Computed values

one hydrogen atom introduced into the amorphous Ru$_{80}$P$_{20}$ structure, in one cell, at the most stable site, with nearby atoms Ru 1.87, Ru 1.89, Ru 1.97, Ru 2.04, Ru 2.05 Å away
functional: DFT-r2SCAN
remark: a learned potential made the glass
H vibrational frequency (frozen host, lowest of three modes): 423 cm^-1
middle of the three H normal-mode frequencies in a rigid host: 851 cm^-1
highest of the three H vibrational frequencies with host atoms fixed: 900 cm^-1

atomic H on the stepped Rh(211) surface, 1.4 H atoms/nm², most stable site
functional: rev-vdW-DF2
H vibrational frequency (lowest of three modes, frozen lattice): 279 cm^-1
second lowest of the three H normal-mode frequencies in a rigid host: 1033 cm^-1
highest of the three vibrational frequencies of H (host atoms fixed): 1293 cm^-1

the transition state for diffusion of H into the Si-terminated ZrSi2(021) surface, axes c < a < b, 1.6 H atoms/nm², between its most stable site on the surface and that up to 2.58 Å deep
functional: rev-vdW-DF2
frozen-host vibration frequency of the hydrogen atom for the softer of its two modes transverse to the path: 1246 cm^-1
H local vibrational mode (LVM) frequency, higher of two normal to the migration path, host frozen: 1421 cm^-1

an extra H atom in amorphous TaC, in one cell, at the most stable site, with nearby atoms Ta 1.93, Ta 2.00, Ta 2.05 Å away
functional: DFT-r2SCAN
remark: a learned potential made the glass
H vibrational frequency (frozen host, lowest of three modes): 693 cm^-1
middle of the three H normal-mode frequencies in a rigid host: 1153 cm^-1
highest of the three H vibrational frequencies with host atoms fixed: 1504 cm^-1